Q: What does r²SCAN+rVV10 give for Sr6As2PSe [P21/c]?
A: The 4p orbital population per Se atom (occupied states) is 5.4 and the band center ε_4p − E_F of occupied Se states is -4.10 eV.

Task: estimate the r²SCAN result for Ni2As3 [R-3c].
Answer: 3d orbital population per Ni atom (occupied states) 8.8, band center ε_3d − E_F of occupied Ni states -2.75 eV, 4s orbital population per As atom (occupied states) 1.8, band center ε_4s − E_F of occupied As states -11.32 eV, 4p orbital population per As atom (occupied states) 3.5 and band center ε_4p − E_F of occupied As states -3.87 eV

Q: What does r²SCAN give for FeNiIrZn [I-4m2]?
A: The 3d orbital population per Zn atom (occupied states) is 9.9 and the band center ε_3d − E_F of occupied Zn states is -7.37 eV.

Task: estimate the r²SCAN result for MgZr5 [Cm].
Answer: 4d orbital population per Zr atom (occupied states) 3.2 and band center ε_4d − E_F of occupied Zr states -1.39 eV

Q: What does r²SCAN give for Ti4AuC3 [P63/mmc]?
A: The 3d orbital population per Ti atom (occupied states) is 2.8, the band center ε_3d − E_F of occupied Ti states is -2.88 eV, the 5d orbital population per Au atom (occupied states) is 9.6, the band center ε_5d − E_F of occupied Au states is -4.75 eV, the 2p orbital population per C atom (occupied states) is 3.4 and the band center ε_2p − E_F of occupied C states is -3.32 eV.

Q: What does r²SCAN+U give for LiCeP4O12 [C2/c]?
A: The 2p orbital population per O atom (occupied states) is 4.8 and the VBM-referenced center of mass of the occupied O 2p partial DOS is -5.33 eV.

Q: What does r²SCAN+rVV10 give for CsDySiS4 [P212121]?
A: The 5p orbital population per Cs atom (occupied states) is 6.0, the VBM-referenced center of mass of the occupied Cs 5p partial DOS is -7.34 eV, the 5d orbital population per Dy atom (occupied states) is 1.7, the 3p orbital population per Si atom (occupied states) is 2.2, the 3p orbital population per S atom (occupied states) is 4.8 and the VBM-referenced center of mass of the occupied S 3p partial DOS is -1.79 eV.

Task: estimate the r²SCAN result for AcNpPO2 [Cmcm].
Answer: 6d orbital population per Ac atom (occupied states) 1.2, band center ε_6d − E_F of occupied Ac states -4.18 eV, 5f orbital population per Ac atom (occupied states) 0.4, band center ε_5f − E_F of occupied Ac states -3.92 eV, 6d orbital population per Np atom (occupied states) 2.1 and band center ε_6d − E_F of occupied Np states -4.07 eV

Task: estimate the r²SCAN result for HfPd5Sb [P4/mmm].
Answer: 5p orbital population per Sb atom (occupied states) 3.4 and band center ε_5p − E_F of occupied Sb states -4.20 eV

Q: What does r²SCAN+rVV10 give for C4H4CuO6 [P21212]?
A: The 2p orbital population per O atom (occupied states) is 4.7 and the VBM-referenced center of mass of the occupied O 2p partial DOS is -4.62 eV.

Task: estimate the r²SCAN+U result for LaCeBr6 [P-6].
Answer: 4p orbital population per Br atom (occupied states) 5.4 and VBM-referenced center of mass of the occupied Br 4p partial DOS -2.10 eV

Q: What does r²SCAN give for YMnRhGe2 [I-4m2]?
A: The 4s orbital population per Ge atom (occupied states) is 1.3, the band center ε_4s − E_F of occupied Ge states is -9.52 eV, the 4p orbital population per Ge atom (occupied states) is 3.1 and the band center ε_4p − E_F of occupied Ge states is -3.57 eV.